{"formula": "SmMnGe", "sg": "P4/nmm", "xc": "PBEsol+DMFT", "largest long-lived d-shell local moment in the paramagnetic state [μB]": 2.482, "largest instantaneous d-shell moment m_inst [μB]": 2.970}
{"formula": "SrRh2SiGe", "sg": "P4/nmm", "xc": "PBEsol+DMFT", "largest long-lived d-shell local moment in the paramagnetic state [μB]": 0.044, "largest instantaneous d-shell moment m_inst [μB]": 1.137, "effective mass enhancement": 1.049}